Relaxed structures from a DFT study of Ta on Al's site in Ga3AlP4 (P-43m)

They can include metastable forms and reference structures, such as a clean host or a free molecule. Learned potentials proposed many of the starting structures, and made any amorphous part.

A periodic cell (Al5Ga18P24Ta, charge +2), relaxed in r2SCAN:
48
Lattice="-5.4595 -5.4595 5.4595 -5.4595 5.4595 5.4595 -5.4595 0 -10.9189" pbc="T T T"
P -6.821 1.37 -6.815
Ga -8.144 -2.69 -5.499
Al -5.459 -0.001 -5.447
Ga -8.162 2.706 -5.407
P -9.531 -4.059 -4.067
P -6.818 -1.367 -4.085
P -9.548 1.351 -4.093
P -12.289 4.083 -4.085
Ga -2.775 -0.041 -2.767
Ga -10.957 -2.684 -2.69
Ga -8.179 -0.007 -2.724
Ga -10.857 2.706 -2.698
Ga -5.467 2.72 -2.725
P -6.821 -4.085 -1.368
P -9.537 -1.367 -1.361
P -4.113 -1.362 -1.365
P -12.273 1.368 -1.366
P -6.83 1.364 -1.369
P -9.549 4.103 -1.35
Ga -8.19 -2.746 0
Al -10.9 0.001 -0.001
Al -5.48 -0.001 -0.003
Ga -8.189 2.717 -0.002
P -6.831 4.104 1.35
P -9.56 -4.085 1.366
P -12.268 -1.359 1.361
P -6.842 -1.367 1.359
P -9.548 1.364 1.364
P -4.109 1.367 1.362
Ga -5.423 -2.684 2.687
Ga -8.2 -0.008 2.722
Ga -10.914 2.717 2.72
Ga -5.523 2.706 2.694
Ga -13.607 -0.041 2.765
Ga -2.76 0.052 2.76
P -6.848 -4.063 4.067
P -9.564 -1.367 4.083
P -4.09 -1.358 4.092
P -6.831 1.351 4.089
P -4.098 4.088 4.086
Al -10.921 -0.001 5.446
Ga -8.218 2.705 5.404
Ta -5.464 -5.43 5.464
Ga -8.236 -2.689 5.495
Al -5.459 0.01 5.457
P -6.829 -1.354 6.823
P -9.56 1.368 6.817
Ga -8.159 0.052 8.156

A periodic cell (Al5Ga18P24Ta, atomic moments summing to 1.3 μB), relaxed in r2SCAN with forces of up to 0.13 eV/Å left:
48
Lattice="-5.4595 -5.4595 5.4595 -5.4595 5.4595 5.4595 -5.4595 0 -10.9189" pbc="T T T"
P -6.816 1.365 -6.832
Ga -8.165 -2.7 -5.466
Al -5.453 0.005 -5.47
Ga -8.175 2.71 -5.455
P -9.513 -4.045 -4.055
P -6.806 -1.35 -4.094
P -9.552 1.361 -4.091
Ga -2.748 -0.005 -2.752
Ga -10.921 -2.698 -2.711
Ga -8.186 -0.002 -2.731
Ga -10.912 2.711 -2.711
Ga -5.462 2.728 -2.733
P -6.821 -4.089 -1.357
P -4.097 -1.366 -1.371
P -12.285 1.36 -1.354
P -6.823 1.366 -1.371
P -9.549 4.092 -1.361
P -9.551 -1.347 -1.348
Ga -8.189 -2.729 -0.002
Al -10.923 0.004 0.014
Al -5.458 0.004 -0.014
Ga -8.19 2.723 -0.001
P -6.828 -1.348 1.347
P -9.559 -4.089 1.353
P -12.283 -1.368 1.369
P -1.408 -1.406 1.407
P -9.556 1.366 1.368
P -4.095 1.36 1.352
P -6.832 4.091 1.359
Ga -5.458 -2.699 2.708
Ga -13.633 -0.006 2.748
Ga -8.193 -0.002 2.728
Ga -2.752 0.009 2.748
Ga -10.918 2.727 2.729
Ga -5.469 2.71 2.709
P -6.868 -4.044 4.051
P -4.103 -1.359 4.102
P -9.574 -1.348 4.091
P -6.828 1.36 4.09
P -4.057 4.056 4.053
Ta -5.463 -5.451 5.46
Ga -8.215 -2.699 5.461
Al -10.928 0.005 5.469
Al -5.461 0.008 5.46
Ga -8.205 2.71 5.452
P -6.82 -1.358 6.816
P -9.564 1.365 6.83
Ga -8.169 0.011 8.169

A periodic cell (Al5Ga18P24Ta, charge -2), relaxed in r2SCAN with forces of up to 0.15 eV/Å left:
48
Lattice="-5.4595 -5.4595 5.4595 -5.4595 5.4595 5.4595 -5.4595 0 -10.9189" pbc="T T T"
P -6.826 1.347 -6.842
Ga -8.192 -2.739 -5.468
Al -5.464 -0.012 -5.486
Ga -8.199 2.716 -5.497
P -9.54 -4.105 -4.086
P -6.823 -1.356 -4.108
P -9.57 1.361 -4.111
P -4.116 1.352 -4.126
Ga -8.206 0 -2.751
Ga -2.757 -0.016 -2.765
Ga -10.912 -2.732 -2.74
Ga -5.475 -2.733 -2.732
Ga -10.943 2.706 -2.728
Ga -5.462 2.723 -2.74
P -6.83 -4.103 -1.353
P -4.108 -1.379 -1.379
P -9.567 -1.346 -1.355
P -12.288 1.33 -1.361
P -6.833 1.353 -1.381
P -9.553 4.08 -1.37
Ga -8.203 -2.729 -0.01
Al -10.933 -0.011 0.019
Al -5.468 -0.013 -0.027
Ta -0.019 -0.004 0.005
Ga -8.199 2.72 -0.006
P -6.833 -1.358 1.343
P -4.11 1.338 1.342
P -12.288 -1.387 1.367
P -1.397 -1.372 1.385
P -9.567 1.357 1.369
P -6.841 4.079 1.352
Ga -5.474 -2.738 2.722
Ga -13.637 -0.018 2.738
Ga -8.192 -0.001 2.731
Ga -2.765 -0.006 2.741
Ga -5.447 2.714 2.719
P -6.851 -4.112 4.066
P -9.578 -1.352 4.089
P -4.117 -1.378 4.103
P -6.828 1.359 4.092
Ga -8.201 -2.739 5.436
Al -10.94 -0.011 5.464
Al -5.47 -0.013 5.45
Ga -8.205 2.706 5.474
P -6.817 -1.385 6.794
P -9.573 1.34 6.822
Ga -8.171 -0.017 8.154
P -9.553 -1.347 9.53

A periodic cell (Al5Ga18P24Ta, charge -2, atomic moments summing to 1.1 μB), relaxed in r2SCAN:
48
Lattice="-5.4595 -5.4595 5.4595 -5.4595 5.4595 5.4595 -5.4595 0 -10.9189" pbc="T T T"
P -6.793 1.354 -6.848
Al -5.444 0.01 -5.47
Ga -8.17 2.7 -5.485
Ga -8.191 -2.706 -5.446
P -9.536 -4.087 -4.093
P -6.805 -1.328 -4.097
P -9.553 1.363 -4.095
Ga -10.895 -2.712 -2.745
Ga -5.461 -2.71 -2.732
Ga -13.634 0.004 -2.74
Ga -8.188 0.013 -2.731
Ga -2.734 0.005 -2.732
Ga -10.932 2.703 -2.71
P -6.826 -4.076 -1.359
P -14.969 -1.387 -1.407
P -4.095 -1.373 -1.361
P -6.817 1.376 -1.369
P -9.553 4.091 -1.368
P -9.558 -1.333 -1.349
P -12.299 1.355 -1.339
Ga -8.188 -2.697 -0.004
Al -10.93 0.004 0.014
Al -5.453 0.006 -0.015
Ga -8.19 2.734 -0.001
P -6.821 -1.334 1.345
P -4.085 1.361 1.337
P -9.55 -4.075 1.353
P -12.285 -1.375 1.361
P -1.43 -1.41 1.421
P -9.564 1.375 1.366
P -6.829 4.092 1.366
Ga -10.917 -2.713 2.727
Ga -5.476 -2.712 2.738
Ga -13.644 0.003 2.727
Ga -8.19 0.012 2.726
Ga -2.745 0.013 2.737
Ga -5.446 2.71 2.715
P -6.833 -4.087 4.081
P -9.573 -1.33 4.093
P -4.105 -1.348 4.105
P -6.829 1.361 4.096
Ga -8.184 -2.708 5.435
Al -10.936 0.008 5.469
Al -5.46 -0.001 5.459
Ga -8.219 2.692 5.48
Ta -5.474 5.404 5.473
P -6.814 -1.352 6.809
P -9.585 1.346 6.849

A periodic cell (Al5Ga18P24Ta, charge -1, atomic moments summing to 0.7 μB), relaxed in r2SCAN with forces of up to 0.10 eV/Å left:
48
Lattice="-5.4595 -5.4595 5.4595 -5.4595 5.4595 5.4595 -5.4595 0 -10.9189" pbc="T T T"
P -6.799 1.36 -6.846
Ga -8.176 -2.698 -5.463
Al -5.447 0.006 -5.481
Ga -8.174 2.702 -5.479
P -9.522 -4.064 -4.075
P -6.799 -1.344 -4.102
P -9.547 1.352 -4.097
Ga -10.906 -2.696 -2.73
Ga -8.185 -0.001 -2.736
Ga -2.734 -0.006 -2.744
Ga -10.923 2.705 -2.724
P -6.822 -4.09 -1.363
P -4.092 -1.376 -1.373
P -6.819 1.367 -1.372
P -9.548 4.085 -1.37
P -9.549 -1.343 -1.347
P -12.286 1.357 -1.35
Ga -8.187 -2.729 -0.006
Al -10.927 0.002 0.01
Al -5.448 0.002 -0.021
Ga -8.188 2.725 -0.006
P -6.822 -1.346 1.337
P -4.087 1.359 1.336
P -9.554 -4.091 1.352
P -12.281 -1.378 1.362
P -9.557 1.368 1.363
P -6.828 4.085 1.358
Ga -10.918 -2.731 2.723
Ga -5.461 -2.697 2.717
Ga -13.64 -0.007 2.731
Ga -8.19 -0.002 2.722
Ga -2.734 0.008 2.727
Ga -10.917 2.73 2.725
Ga -5.45 2.706 2.712
P -6.851 -4.061 4.06
P -9.579 -1.34 4.087
P -4.093 -1.34 4.093
P -6.827 1.352 4.083
Ga -8.2 -2.694 5.443
Ta -5.458 -5.457 5.452
Al -10.93 0.006 5.47
Al -5.459 0.006 5.455
Ga -8.197 2.704 5.465
P -6.822 -1.344 6.815
P -9.572 1.359 6.829
P -6.848 4.065 6.847
Ga -8.178 0.008 8.175
P -9.523 -1.393 9.52

A periodic cell (Al5Ga18P24Ta, charge -1, atomic moments summing to 1.6 μB), relaxed in r2SCAN with forces of up to 0.11 eV/Å left:
48
Lattice="-5.4595 -5.4595 5.4595 -5.4595 5.4595 5.4595 -5.4595 0 -10.9189" pbc="T T T"
P -6.809 1.357 -6.839
Al -5.444 0.01 -5.468
Ga -8.168 2.711 -5.472
Ga -8.183 -2.715 -5.45
P -9.533 -4.076 -4.088
P -6.81 -1.331 -4.099
P -9.554 1.374 -4.096
Ga -13.618 0.005 -2.758
Ga -10.903 -2.722 -2.736
Ga -5.462 -2.709 -2.734
Ga -8.186 0.014 -2.733
Ga -2.74 0.014 -2.739
Ga -10.922 2.709 -2.703
P -6.823 -4.075 -1.358
P -14.947 -1.393 -1.429
P -4.096 -1.363 -1.365
P -9.556 -1.337 -1.359
P -6.817 1.377 -1.373
P -9.547 4.097 -1.369
P -12.294 1.355 -1.348
Ga -8.187 -2.696 -0.005
Al -10.923 0.004 0.012
Al -5.459 0.008 -0.014
Ga -8.19 2.733 -0.002
P -9.55 -4.073 1.349
P -4.09 1.36 1.348
P -12.284 -1.366 1.365
P -1.456 -1.425 1.448
P -6.822 -1.335 1.351
P -9.561 1.374 1.367
P -6.834 4.096 1.366
Ga -10.914 -2.711 2.726
Ga -5.472 -2.72 2.728
Ga -13.637 0.013 2.734
Ga -8.19 0.013 2.726
Ga -5.455 2.717 2.71
Ga -2.764 0.01 2.757
P -6.835 -4.078 4.077
P -4.114 -1.369 4.114
P -9.564 -1.336 4.094
P -6.828 1.373 4.095
Ga -8.191 -2.72 5.442
Al -10.935 0.004 5.465
Al -5.46 0.001 5.459
Ga -8.223 2.701 5.466
Ta -5.479 5.382 5.479
P -6.804 -1.371 6.8
P -9.575 1.348 6.84

A periodic cell (Al5Ga18P24Ta, charge +1, atomic moments summing to 0.7 μB), relaxed in r2SCAN with forces of up to 0.13 eV/Å left:
48
Lattice="-5.4595 -5.4595 5.4595 -5.4595 5.4595 5.4595 -5.4595 0 -10.9189" pbc="T T T"
P -6.807 1.365 -6.825
Ga -8.149 -2.684 -5.484
Al -5.445 0.004 -5.456
Ga -8.163 2.698 -5.43
P -9.526 -4.028 -4.072
P -6.807 -1.352 -4.092
P -9.547 1.35 -4.088
Ga -2.751 -0.026 -2.75
Ga -10.938 -2.683 -2.698
Ga -8.182 -0.008 -2.725
Ga -10.886 2.7 -2.703
Ga -5.462 2.724 -2.725
P -6.83 -4.084 -1.37
P -9.547 -1.352 -1.35
P -4.103 -1.367 -1.369
P -12.281 1.363 -1.354
P -6.825 1.365 -1.37
P -9.549 4.094 -1.359
Ga -8.19 -2.733 -0.002
Al -10.915 0.002 0.011
Al -5.466 0.002 -0.012
Ga -8.19 2.718 -0.002
P -6.832 -1.355 1.349
P -9.55 -4.085 1.367
P -12.277 -1.368 1.367
P -9.554 1.365 1.367
P -4.1 1.364 1.353
P -6.832 4.093 1.357
Ga -5.441 -2.685 2.696
Ga -13.63 -0.025 2.746
Ga -8.198 -0.009 2.722
Ga -2.743 0.038 2.743
Ga -10.918 2.724 2.721
Ga -5.494 2.701 2.701
P -6.854 -4.029 4.07
P -4.087 -1.351 4.088
P -9.574 -1.35 4.09
P -6.832 1.35 4.085
P -4.079 4.042 4.079
Ga -8.218 2.696 5.427
Ta -5.464 -5.446 5.462
Ga -8.232 -2.685 5.479
Al -10.936 0.004 5.455
Al -5.46 0.009 5.458
P -6.834 -1.349 6.829
P -9.573 1.362 6.824
P -6.847 4.037 6.842
Ga -8.176 0.039 8.173

A periodic cell (Al11Ga36P48Ta, charge +2), relaxed in r2SCAN:
96
Lattice="5.4595 10.9189 5.4595 5.4595 5.4595 -10.9189 -5.4595 10.9189 -5.4595" pbc="T T T"
Ga 0.051 13.619 -13.605
P 1.367 15.023 -12.267
Ga 2.693 8.236 -10.87
Al 0.008 10.933 -10.911
Ga 2.742 13.649 -10.907
Al 0.003 16.384 -10.898
Ga 2.729 19.108 -10.911
P 4.094 9.579 -9.553
P 1.365 12.296 -9.553
P -1.369 15.022 -9.551
P 1.366 17.752 -9.553
P 4.09 20.48 -9.552
P 4.09 15.026 -9.549
Ga -0.007 8.211 -8.179
Ga 2.726 10.94 -8.179
Ga -2.687 10.986 -8.231
Ga 5.447 13.648 -8.198
Ga 0.012 13.669 -8.193
Ga 2.728 16.388 -8.185
Ga 5.45 19.109 -8.189
Ga 2.729 21.841 -8.191
Ga 2.688 5.526 -8.145
Ga 5.411 8.236 -8.148
P 4.098 6.833 -6.804
P 1.368 9.563 -6.829
P 6.833 9.559 -6.823
P -1.344 12.293 -6.822
P 4.097 12.295 -6.82
P 1.37 15.022 -6.821
P 6.808 15.025 -6.827
P 4.094 17.753 -6.821
P 1.367 20.48 -6.829
P 6.823 20.475 -6.832
P 4.093 23.207 -6.824
Ga 2.739 2.751 -5.466
Al 0.009 5.472 -5.451
Al 0.021 10.925 -5.457
Al 5.451 10.922 -5.463
Ga 8.15 13.62 -5.508
Ga -2.687 13.696 -5.507
Ga 2.729 13.654 -5.457
Al -0.003 16.381 -5.468
Al 5.44 16.383 -5.458
Ga 2.722 19.112 -5.466
Ga -2.687 8.159 -5.41
Ga 2.726 8.21 -5.448
P 1.367 6.837 -4.095
P -1.347 9.562 -4.093
P 4.098 9.563 -4.089
P -4.086 12.312 -4.087
P 1.366 12.292 -4.095
P 6.826 12.29 -4.098
P -1.363 15.019 -4.086
P 4.091 15.02 -4.093
P 9.528 15.002 -4.064
P 1.362 17.749 -4.093
P 6.804 17.756 -4.098
P 4.085 20.48 -4.1
Ga 0.05 2.777 -2.767
Ga -0.051 19.078 -2.769
Ga -2.718 5.465 -2.718
Ga 2.74 5.48 -2.734
Ga 0.013 8.19 -2.716
Ga 5.462 8.194 -2.731
Ga -2.688 10.883 -2.69
Ga 2.733 10.928 -2.732
Ga 0.008 13.648 -2.73
Ga 5.453 13.652 -2.737
Ga 2.728 16.381 -2.73
P 1.368 4.118 -1.366
P -1.361 6.832 -1.362
P 4.099 6.835 -1.363
P 1.37 9.567 -1.369
P -1.362 12.297 -1.362
P 4.097 12.293 -1.366
P 1.367 15.021 -1.37
P 6.819 15.019 -1.375
P -1.363 17.734 -1.363
P 4.096 17.747 -1.366
P 1.393 20.463 -1.391
Al 0.004 5.479 0.003
Ga 2.722 8.188 -0.012
Al 0 10.912 0.001
Al 5.461 10.923 -0.02
Ga 2.729 13.65 -0.009
Al 0.001 16.363 0.001
Ta 0.006 21.823 0.007
P 4.092 9.566 1.348
P 6.821 12.295 1.344
P 1.365 6.837 1.365
P 1.363 12.299 1.363
P 4.087 15.015 1.364
P 1.364 17.735 1.363
Ga 2.72 5.463 2.72
Ga 2.69 10.883 2.691
P 4.094 12.299 4.093

A periodic cell (Al11Ga36P48Ta, atomic moments summing to 1.3 μB), relaxed in r2SCAN:
96
Lattice="5.4595 10.9189 5.4595 5.4595 5.4595 -10.9189 -5.4595 10.9189 -5.4595" pbc="T T T"
Ga 0.001 13.633 -13.63
P 1.365 15.017 -12.283
Ga 2.714 8.208 -10.915
Al 0.003 10.92 -10.919
Ga 2.73 13.651 -10.918
Al -0.001 16.378 -10.92
Ga 2.73 19.11 -10.916
P 4.092 9.561 -9.553
P 1.363 12.287 -9.558
P -1.367 15.018 -9.556
P 4.095 15.017 -9.555
P 1.362 17.745 -9.558
P 4.093 20.48 -9.553
Ga 2.711 5.466 -8.171
Ga 0.002 8.191 -8.191
Ga 5.456 8.21 -8.17
Ga -2.712 10.926 -8.209
Ga 2.728 10.924 -8.19
Ga 0 13.65 -8.192
Ga 5.458 13.649 -8.189
Ga 2.73 16.381 -8.191
Ga 5.457 19.109 -8.191
Ga 2.727 21.84 -8.186
P 4.094 6.828 -6.82
P 1.364 9.558 -6.827
P 6.827 9.569 -6.815
P -1.361 12.288 -6.825
P 4.094 12.285 -6.822
P 1.365 15.015 -6.83
P 6.821 15.016 -6.827
P 4.097 17.743 -6.825
P 1.363 20.475 -6.825
P 6.818 20.483 -6.831
P 4.09 23.197 -6.812
Ga 2.728 2.731 -5.457
Al 0 5.461 -5.457
Ga -2.71 8.174 -5.459
Ga 2.727 8.19 -5.459
Ta -5.456 10.912 -5.456
Al 0 10.919 -5.461
Al 5.452 10.919 -5.455
Ga 8.172 13.633 -5.462
Ga -2.711 13.67 -5.464
Ga 2.729 13.65 -5.46
Al 0.005 16.379 -5.467
Al 5.46 16.378 -5.46
Ga 2.734 19.11 -5.464
P 1.361 6.828 -4.097
P -1.363 9.558 -4.095
P 4.09 9.556 -4.095
P -4.063 12.324 -4.063
P 1.362 12.286 -4.099
P 6.811 12.28 -4.091
P -1.355 15.028 -4.092
P 4.095 15.016 -4.097
P 9.518 14.982 -4.057
P 1.369 17.739 -4.109
P 6.82 17.747 -4.098
P 4.105 20.473 -4.105
Ga 0.005 2.748 -2.746
Ga -2.729 5.464 -2.73
Ga 2.729 5.464 -2.732
Ga 0.001 8.191 -2.729
Ga 5.458 8.19 -2.731
Ga -2.712 10.919 -2.712
Ga 2.728 10.921 -2.73
Ga 0.002 13.651 -2.73
Ga 5.455 13.65 -2.726
Ga 2.732 16.381 -2.732
Ga -0.002 19.093 -2.747
P 1.366 4.102 -1.368
P -1.362 6.828 -1.363
P 4.097 6.825 -1.366
P 1.365 9.558 -1.365
P -1.356 12.291 -1.357
P 4.094 12.283 -1.363
P 1.366 15.02 -1.367
P 6.814 15.013 -1.355
P -1.363 17.743 -1.364
P 4.107 17.738 -1.37
P 1.401 20.442 -1.401
Al 0 5.46 0
Ga 2.73 8.189 -0.002
Al 0.001 10.918 0
Al 5.46 10.918 0
Ga 2.729 13.649 -0.003
Al 0.002 16.38 0.001
P 1.362 6.828 1.361
P 4.092 9.557 1.361
P 1.356 12.29 1.355
P 6.821 12.287 1.359
P 4.089 15.023 1.358
P 1.364 17.746 1.363
Ga 2.729 5.466 2.73
Ga 2.713 10.918 2.713
P 4.067 12.315 4.066

A periodic cell (Al11Ga36P48Ta, charge -2), relaxed in r2SCAN with forces of up to 0.14 eV/Å left:
96
Lattice="5.4595 10.9189 5.4595 5.4595 5.4595 -10.9189 -5.4595 10.9189 -5.4595" pbc="T T T"
P 1.364 15.01 -12.288
Ga 2.724 13.647 -10.927
Al -0.005 16.369 -10.932
Ga 2.73 19.117 -10.921
P 4.091 9.557 -9.553
P 1.364 12.279 -9.566
P -1.364 15.012 -9.558
P 4.099 15.009 -9.56
P 1.36 17.74 -9.565
P 4.099 20.482 -9.555
Ga 5.473 8.188 -8.176
Ga 2.731 10.912 -8.196
Ga -0.005 13.633 -8.194
Ga 5.468 13.646 -8.18
Ga 2.734 16.376 -8.194
Ga 0.001 19.106 -8.191
Ga 5.464 19.108 -8.187
Ga 2.731 21.843 -8.181
Ga 5.435 24.559 -8.196
P 4.092 6.82 -6.823
P 1.366 9.553 -6.827
P 6.823 9.579 -6.814
P -1.36 12.281 -6.83
P 4.095 12.277 -6.821
P 1.364 15.008 -6.837
P 6.83 15.002 -6.821
P 4.105 17.733 -6.827
P 1.365 20.472 -6.824
P 6.814 20.486 -6.826
P 4.091 23.199 -6.805
Ga 2.729 8.173 -5.467
Al -0.009 10.909 -5.468
Ga 2.733 13.648 -5.462
Al 0.019 16.378 -5.465
Al 5.479 16.371 -5.459
Ga 2.749 19.108 -5.464
Ga 8.178 19.108 -5.467
Al 5.457 21.828 -5.466
Al 5.459 10.918 -5.446
Ga 8.205 13.634 -5.429
Ga -2.711 13.651 -5.448
Ga 2.721 24.552 -5.447
P 1.356 6.82 -4.1
P 4.087 9.55 -4.1
P -1.366 9.551 -4.099
P -4.078 12.307 -4.085
P 1.359 12.281 -4.104
P 6.803 12.276 -4.084
P -1.347 15.041 -4.099
P 4.101 15.013 -4.098
P 9.57 15.017 -4.102
P 1.381 17.735 -4.122
P 6.83 17.737 -4.095
P 4.125 20.465 -4.109
Ga 2.726 5.453 -2.732
Ga -0.005 8.188 -2.738
Ga -2.73 10.924 -2.732
Ga 2.728 10.915 -2.729
Ga 5.459 13.648 -2.714
Ga 0.002 13.657 -2.734
Ga 8.192 16.34 -2.728
Ga -2.721 16.389 -2.725
Ga 2.741 16.383 -2.732
Ga 0.036 19.093 -2.719
Ga 5.474 19.092 -2.741
Ga 2.738 21.802 -2.734
P 1.37 4.098 -1.372
P -1.36 6.822 -1.364
P 4.101 6.818 -1.368
P 1.364 9.549 -1.364
P -1.36 12.29 -1.365
P 4.096 12.273 -1.359
P 1.368 15.021 -1.364
P -1.361 17.736 -1.366
P 4.117 17.738 -1.371
P 1.365 20.477 -1.356
P 6.815 15.005 -1.339
Ta -0.006 0.028 -0.009
Al 0 5.443 -0.004
Ga 2.743 8.188 0.007
Al -0.003 10.92 -0.007
Al 5.465 10.912 0.014
Ga 2.736 13.648 0.001
Al 0.007 16.391 0.003
Al 5.458 16.368 -0.007
Ga 2.728 19.099 -0.029
P 1.351 12.286 1.347
P 4.095 15.029 1.35
P 1.36 6.821 1.355
P 4.104 9.545 1.368
P 6.827 12.277 1.365
P 1.37 17.746 1.365
Ga 2.72 10.918 2.717
Ga 5.456 13.651 2.713
Ga 2.726 16.374 2.724
P 4.066 12.308 4.059

A periodic cell (Al11Ga36P48Ta, charge -1, atomic moments summing to 0.6 μB), relaxed in r2SCAN:
96
Lattice="5.4595 10.9189 5.4595 5.4595 5.4595 -10.9189 -5.4595 10.9189 -5.4595" pbc="T T T"
P 1.365 15.013 -12.285
Ga 2.724 8.202 -10.927
Ga 2.727 13.65 -10.922
Al -0.002 16.375 -10.926
Ga 2.729 19.116 -10.92
P 4.093 9.561 -9.552
P 1.361 12.283 -9.56
P -1.365 15.016 -9.557
P 4.097 15.015 -9.557
P 1.361 17.745 -9.561
P 4.096 20.48 -9.552
Ga 2.722 5.461 -8.177
Ga 5.476 8.199 -8.178
Ga -2.716 10.92 -8.2
Ga 2.731 10.918 -8.194
Ga -0.002 13.643 -8.191
Ga 5.464 13.648 -8.183
Ga 2.731 16.38 -8.193
Ga 5.461 19.108 -8.189
Ga 2.727 21.837 -8.182
Ga 5.441 24.557 -8.179
P 4.096 6.828 -6.822
P 1.364 9.556 -6.827
P 6.828 9.578 -6.815
P -1.363 12.286 -6.824
P 4.094 12.282 -6.822
P 1.365 15.013 -6.834
P 6.827 15.009 -6.823
P 4.101 17.737 -6.825
P 1.364 20.472 -6.822
P 6.816 20.485 -6.83
P 4.089 23.19 -6.806
Ga 2.73 8.185 -5.462
Al -0.005 10.916 -5.464
Al 5.456 10.919 -5.451
Ga 2.732 13.649 -5.462
Al 0.01 16.376 -5.467
Al 5.471 16.374 -5.459
Ga 2.739 19.107 -5.461
Al 5.459 21.831 -5.459
Ga 8.188 13.633 -5.439
Ga -2.719 13.661 -5.446
P 1.36 6.825 -4.1
P -1.365 9.555 -4.096
P 4.088 9.555 -4.096
P -4.078 12.3 -4.082
P 1.36 12.286 -4.101
P 6.807 12.271 -4.087
P -1.355 15.038 -4.094
P 4.099 15.013 -4.097
P 9.534 15.007 -4.067
P 1.375 17.729 -4.117
P 6.826 17.745 -4.099
P 4.107 20.471 -4.101
Ga 2.727 5.459 -2.732
Ga -0.002 8.191 -2.734
Ga 5.459 8.189 -2.73
Ga -2.726 10.92 -2.726
Ga 2.727 10.921 -2.73
Ga 5.46 13.648 -2.722
Ga 0 13.656 -2.733
Ga 2.737 16.378 -2.733
Ga 0.024 19.091 -2.734
Ga 5.464 19.102 -2.735
P 1.367 4.103 -1.37
P -1.362 6.826 -1.363
P 4.099 6.822 -1.368
P 1.364 9.555 -1.365
P -1.363 12.29 -1.365
P 4.097 12.278 -1.36
P 1.367 15.02 -1.366
P 6.821 15.013 -1.354
P -1.361 17.742 -1.364
P 4.111 17.732 -1.371
P 1.393 20.468 -1.387
Al 0.001 5.456 0
Ga 2.737 8.189 0.002
Al -0.003 10.921 -0.005
Al 5.462 10.915 0.009
Ga 2.733 13.649 0
Ga 8.185 13.643 0.004
Al 0.003 16.383 0.001
Al 5.461 16.374 -0.003
Ga 2.741 19.099 -0.018
P 1.362 6.827 1.36
P 4.099 9.548 1.365
P 1.357 12.286 1.353
P 6.822 12.285 1.363
P 4.091 15.026 1.355
P 1.365 17.748 1.362
Ga 2.736 5.473 2.735
Ga 2.719 10.912 2.715
Ga 5.453 13.66 2.721
Ga 2.727 16.384 2.724
P 4.066 12.298 4.065
Ta 5.454 10.915 5.452

A periodic cell (Al11Ga36P48Ta, charge +1, atomic moments summing to 0.6 μB), relaxed in r2SCAN:
96
Lattice="5.4595 10.9189 5.4595 5.4595 5.4595 -10.9189 -5.4595 10.9189 -5.4595" pbc="T T T"
Ga 0.022 13.62 -13.617
P 1.363 15.019 -12.278
Ga 2.704 8.227 -10.894
Al 0.002 10.926 -10.911
Ga 2.735 13.651 -10.914
Al 0 16.381 -10.911
Ga 2.728 19.11 -10.917
P 4.091 9.576 -9.551
P 1.361 12.294 -9.555
P -1.369 15.019 -9.556
P 4.092 15.024 -9.554
P 1.363 17.749 -9.558
P 4.091 20.478 -9.554
Ga 2.706 5.502 -8.166
Ga -0.004 8.197 -8.185
Ga 5.437 8.227 -8.162
Ga 2.725 10.934 -8.184
Ga -2.705 10.963 -8.213
Ga 5.452 13.65 -8.194
Ga 0.005 13.661 -8.192
Ga 2.728 16.386 -8.189
Ga 5.453 19.109 -8.189
Ga 2.726 21.837 -8.188
P 4.099 6.831 -6.816
P 1.365 9.56 -6.829
P 6.83 9.567 -6.821
P -1.354 12.292 -6.821
P 4.094 12.292 -6.822
P 1.368 15.02 -6.826
P 6.815 15.019 -6.826
P 4.096 17.748 -6.822
P 1.365 20.475 -6.825
P 6.817 20.481 -6.83
P 4.09 23.196 -6.817
Ga 2.734 2.737 -5.464
Al 0.01 5.464 -5.457
Ga 2.728 8.201 -5.456
Al 0.01 10.921 -5.459
Al 5.449 10.919 -5.461
Ga 8.159 13.62 -5.482
Ga -2.7 13.688 -5.483
Ga 2.729 13.653 -5.458
Al 0.001 16.381 -5.47
Al 5.45 16.379 -5.459
Ga 2.727 19.109 -5.462
Ga -2.695 8.159 -5.438
P 1.365 6.834 -4.099
P -1.357 9.559 -4.097
P 4.094 9.56 -4.093
P -4.082 12.338 -4.086
P 1.363 12.29 -4.098
P 6.815 12.277 -4.096
P -1.358 15.028 -4.091
P 4.095 15.016 -4.095
P 9.525 14.974 -4.066
P 1.366 17.739 -4.103
P 6.812 17.752 -4.101
P 4.088 20.477 -4.094
Ga 0.026 2.766 -2.755
Ga -0.021 19.081 -2.758
Ga -2.723 5.464 -2.723
Ga 2.736 5.475 -2.735
Ga 0.007 8.191 -2.724
Ga 5.461 8.193 -2.732
Ga -2.709 10.898 -2.711
Ga 2.73 10.926 -2.732
Ga 5.457 13.649 -2.733
Ga 0.003 13.651 -2.733
Ga 2.731 16.378 -2.733
P 1.369 4.116 -1.37
P -1.363 6.831 -1.363
P 4.099 6.833 -1.366
P 1.367 9.564 -1.368
P -1.365 12.292 -1.367
P 4.097 12.288 -1.364
P 1.366 15.019 -1.369
P 6.825 15.016 -1.372
P -1.365 17.737 -1.365
P 4.105 17.735 -1.369
P 1.398 20.434 -1.391
Al 0.002 5.472 0.001
Ga 2.726 8.191 -0.007
Al 0.001 10.917 0
Al 5.46 10.92 -0.009
Ga 2.73 13.65 -0.006
Al 0 16.37 0
Ta 0.007 21.818 0.006
P 1.364 6.834 1.363
P 4.095 9.56 1.357
P 1.368 12.292 1.367
P 6.819 12.291 1.353
P 4.09 15.02 1.358
P 1.366 17.736 1.364
Ga 2.725 5.465 2.724
Ga 2.712 10.897 2.713
P 4.091 12.325 4.093
